Computed values

At the PBEsol level, Eu2BiSb2 in Immm (at 2 GPa) shows a longest Eu bond length in the first coordination shell of 3.314 Å and a ΔV/V<sub>0</sub> of -3.765 %.